Computed values

Crystal & Space group & Case & Functional & Remark & Result \\
\hline
Mn4BeSn7 & Imm2 & far pair & r²SCAN & doubtful & total spin moment m$_{s}$ of the cell 27.45 μB \\
trigonal WTi$_{2}$SiC$_{4}$ & P3m1 & $\mathrm{Cr_{W}}$ defect, sublattice concentration 1/4 & r²SCAN & - & total spin moment m$_{s}$ of the cell 2.04 μB; largest local magnetic moment (spin contribution) 1.861 μB \\
SiGe & P-4m2 & neutral Ge vacancy (next to 2 Ge and 2 Si), 64-atom cell & PBEsol & doubtful & total spin moment m$_{s}$ of the cell 0.200 μB; largest local magnetic moment (spin contribution) 0.018 μB \\
orthorhombic ordered In$_{0.25}$Ga$_{0.25}$Al$_{0.5}$P & Amm2 & $\mathrm{Ti_{In}}$ defect, sublattice concentration 1/4 & LDA & - & total spin moment m$_{s}$ of the cell 0.994 μB; largest local magnetic moment (spin contribution) 0.593 μB \\
GeO2 & I-4 & P substituting for O (site 2 of 2), 1 in 24 & PBEsol & - & total spin moment m$_{s}$ of the cell 1 μB; largest local magnetic moment (spin contribution) 0.478 μB \\
MgAuF5 & P-1 & Ag substituting for Mg, 1 in 4 & r²SCAN & - & total spin moment m$_{s}$ of the cell 1 μB; largest local magnetic moment (spin contribution) 0.601 μB \\
K3MnH5 & I4/mcm & neutral Mn interstitial, 36-atom cell & LAK & not the ground state & total spin moment m$_{s}$ of the cell 21 μB; largest local magnetic moment (spin contribution) 4.306 μB \\
orthorhombic ordered Sn$_{0.5}$Ge$_{0.5}$N & Ima2 & $\mathrm{Al_{Sn}}$ defect, sublattice concentration 1/8 & r²SCAN & - & total spin moment m$_{s}$ of the cell 1 μB; largest local magnetic moment (spin contribution) 0.059 μB \\
rhombohedral RbNa$_{2}$AcI$_{6}$ & R3 & $\mathrm{Sr_{Ac}}$ defect, sublattice concentration 1/4 & r²SCAN+D3(BJ)-ATM & - & total spin moment m$_{s}$ of the cell 0.994 μB; largest local magnetic moment (spin contribution) 0.178 μB \\
rhombohedral In$_{2}$Ga$_{2}$Al$_{3}$P$_{7}$ & R3m & $\mathrm{V_{In}}^{0}$ defect (site 1 of 2), cell size N$_{atoms}$ = 42 & PBEsol+D3(BJ) & doubtful: the moment doesn't fit the electron count, so bands are partly filled on this k-mesh & total spin moment m$_{s}$ of the cell 1.207 μB; largest local magnetic moment (spin contribution) 0.287 μB \\
monoclinic SrAuO$_{2}$ & C2/m & $\mathrm{P_{O}}$ defect (4-fold site), sublattice concentration 1/12 & r²SCAN & - & total spin moment m$_{s}$ of the cell 1 μB; largest local magnetic moment (spin contribution) 0.364 μB \\
zinc-blende CdSe & F-43m & Sn substituting for Se, 1 in 16 & PBEsol & - & total spin moment m$_{s}$ of the cell 2.074 μB; largest local magnetic moment (spin contribution) 0.452 μB \\
monoclinic In$_{2}$Si$_{2}$O$_{7}$ & C2/m & $\mathrm{C_{O}}$ defect (site 3 of 3), sublattice concentration 1/28 & PBEsol & doubtful: the cell isn't fully relaxed & total spin moment m$_{s}$ of the cell 2 μB; largest local magnetic moment (spin contribution) 0.890 μB \\
orthorhombic Na$_{2}$SnBr$_{4}$ & Cmmm & $\mathrm{In_{Sn}}$ defect, sublattice concentration 1/4 & r²SCAN & - & total spin moment m$_{s}$ of the cell 1 μB; largest local magnetic moment (spin contribution) 0.400 μB \\
trigonal PNO & P3$_{2}$ & $\mathrm{C_{N}}$ defect, x_C = 11.1% & mTASK & - & total spin moment m$_{s}$ of the cell 0.998 μB; largest local magnetic moment (spin contribution) 0.418 μB \\
rhombohedral ordered SnGe$_{0.5}$Si$_{1.5}$N$_{4}$ & R3m & $\mathrm{In_{Sn}}$ defect (6-fold site), sublattice concentration 1/4 & mBEEF & - & total spin moment m$_{s}$ of the cell 1 μB; largest local magnetic moment (spin contribution) 0.128 μB \\